F interstitial in a TiN(001)/amorphous HfO₂/TiN(001) stack, in the electrode, 2.2 Å from interface 1, 8.6×10¹³ cm⁻² by r²SCAN (remark: one site in one model; the defect moves or rebonds away from this site; only metastable here; another form of the defect shifts it differently; only its sign was checked against measurements) => electron barrier shift (positive for an increase in effective work function) 0.01 eV
interstitial hydrogen in an a-ZrO₂ stack contacted on both sides by TiN(001) electrodes, with an O excess of 5.2 nm⁻², in the electrode, 2.7 Å from interface 1, 8.6×10¹³ cm⁻² by LAK (remark: one site in one model; only its sign was checked against measurements) => electron barrier shift (positive for an increase in effective work function) -0.04 eV